Simulation summary

Formula & Space group & Method & Remark & E_f [eV per atom] \\
\hline
monoclinic Bi₂SSe₂ & C2/m, no. 12 & AM05 & - & -0.4 \\
Mg5Cd3 & Cmmm & BEEF-vdW & doubtful: it includes the strain energy of another functional's geometry & -0.1 \\
monoclinic FeInO₄ & P2₁/c, no. 14 & r²SCAN & - & -1.4 \\
cubic Rb₂LiAlH₆ & Fm3̄m, no. 225 & HSE & - & -0.3 \\
orthorhombic RuCu₂Al₄ & Cmmm, no. 65 & LDA & - & -0.4 \\
orthorhombic ordered Hf₀.₂₅Zr₀.₅Ti₀.₂₅N & Fmmm, no. 69 & GGA-PBEsol & - & -1.9 \\
tetragonal PdSn₃Bi₃ & I4mm, no. 107 & SCAN & doubtful: it includes the strain energy of another functional's geometry & 0.1 \\
monoclinic ordered Mg₀.₂₅Hg₀.₇₅Se & C2/m, no. 12 & optPBE-vdW & - & -0.3 \\